{"compound": "rocksalt NSc", "system": "(001) face, 9.0 Å thick film", "method": "GGA-PBE", "surface energy [J m⁻²]": 1.18}
{"compound": "Mg3Sn", "space_group": "P6_3/mmc", "system": "(0001) face, 5.2 Å thick film", "method": "DFT-LDA", "remark": "doubtful: it includes the strain energy of another functional's geometry", "surface energy [J m⁻²]": 0.72}
{"compound": "CdFNZn", "space_group": "P3m1", "system": "(11-20) face, 10.2 Å thick film", "method": "GGA-PBE", "remark": "doubtful: it includes the strain energy of another functional's geometry", "surface energy [J m⁻²]": 0.51}
{"compound": "CuNi2Sn", "space_group": "Ama2", "system": "(100) face, 8.5 Å thick film", "method": "GGA-PBE", "remark": "doubtful: it includes the strain energy of another functional's geometry", "surface energy [J m⁻²]": 0.98}
{"compound": "GeSiO4", "space_group": "C2/m", "system": "(100) surface, 13.1 Å film", "method": "PBEsol+D3(BJ)", "remark": "doubtful: it includes the strain energy of another functional's geometry", "surface energy [J m⁻²]": 2.24}
{"compound": "O6SnSr2Ti", "space_group": "I4/m", "system": "(100) face, 8.5 Å thick film", "method": "GGA-PBE", "surface energy [J m⁻²]": 0.96}
{"compound": "CoCuSi2", "space_group": "Pmn2_1", "system": "(100) face, 5.1 Å thick film", "method": "GGA-PBEsol", "surface energy [J m⁻²]": 1.95}
{"compound": "Bi2GaIn", "space_group": "P3m1", "system": "(11-20) face, 9.4 Å thick film", "method": "PET-OMAD-S (machine-learned potential)", "surface energy [J m⁻²]": 0.27}
{"compound": "Ge3LaRh", "space_group": "I4mm", "system": "(100) face, 8.8 Å thick film", "method": "GGA-PBEsol", "surface energy [J m⁻²]": 1.13}
{"compound": "WC-type CCr", "space_group": "P-6m2", "system": "(11-20) face, 4.0 Å thick film", "method": "MACE-MPA-0 (machine-learned potential)", "surface energy [J m⁻²]": 3.11}
{"compound": "C4Ta2TiV", "space_group": "C2/m", "system": "(010) face, 6.1 Å thick film", "method": "PET-OMAD-S (machine-learned potential)", "surface energy [J m⁻²]": 3.58}
{"compound": "MoNb2Si6", "space_group": "C222", "system": "(001) face, 19.6 Å thick film", "method": "r²SCAN", "surface energy [J m⁻²]": 2.23}